Compound  Symmetry  Case  Method  Remark  Result
Al4GaN3As2  P1  -  PBEsol  -  longitudinal speed of sound in a polycrystal 7.105 km/s; transverse speed of sound in a polycrystal 3.951 km/s; elastic Debye temperature 537.3 K
Ti3WFe2  P4/mmm  -  r2SCAN  -  theoretical band gap 0.00 eV
Rh3Al4  R-3m  -  HISS  -  density of states within about 0.2 eV of the Fermi level 0.383 states/eV per atom
CuNiZn2Si  P2/m  -  PBEsol  -  volume 13.1 Å³ per atom
hexagonal Au-Ag compound Au4Ag7  P-6m2, hexagonal  -  optB88-vdW  -  density of states within about 0.4 eV of the Fermi level 0.283 states/eV per atom
trigonal Ti-Ta-Nb compound TiTaNb  P3m1, trigonal  Ta(Nb) (q = 0), 27-atom supercell, referenced to the pure elements  r2SCAN  -  formation energy 0.07 eV
tetragonal Ge4Si3  I-4m2, tetragonal  V(Ge) (q = 0) (site 5 of 5), supercell of 70 atoms  LDA  -  theoretical gap between filled and empty levels 0.000 eV
trigonal Hf2TiSiC4  P3m1, trigonal  (11-20) surface plane, film 5.1 angstroms in thickness  r2SCAN  -  electron affinity 2.62 eV
tetragonal Hf-Pt-Zn compound HfPt9Zn2  P4/mmm, tetragonal  Au(Pt) (site 3 of 4), 1-in-18 replacement  r2SCAN  -  density of states within about 0.4 eV of the Fermi level 0.625 states/eV per atom
Cu2Sb2S5  -  Cd substituting for Sb in a sheet, 1 in 8  HSE06  doubtful: the cells may differ in a second way, such as a distortion that only some of them made, so their differences needn't come from the stated change  substitution energy -0.06 eV
hexagonal Sc4SnBiN2 (scandium tin bismuth nitride)  P-6m2, hexagonal  Bi(Sn) (q = 0), 32-atom supercell, referenced to the pure elements  HSE06  doubtful: it includes the strain energy of another functional's geometry  formation energy 0.44 eV
tetragonal LiAgMoO4 (lithium silver molybdenum oxide)  I-4, tetragonal  -  PET-MAD-S 1.6 (machine-learned potential)  -  bulk modulus 43 GPa
tetragonal STO  -  Zn(Ti), 1-in-8 replacement  r2SCAN  -  substitution energy 9.24 eV
orthorhombic germania  Ima2, orthorhombic  B(Ge), 1-in-12 replacement  r2SCAN  -  net spin moment of the cell 1 μB; largest spin moment on one atom 0.421 μB
orthorhombic Ca-Cu-In compound CaCuIn2  Cmcm, orthorhombic  -  LDA  -  theoretical band gap 0.00 eV
Cu4In3Sn3Sb2  Cm  -  r2SCAN  -  density of states within about 0.4 eV of the Fermi level 0.349 states/eV per atom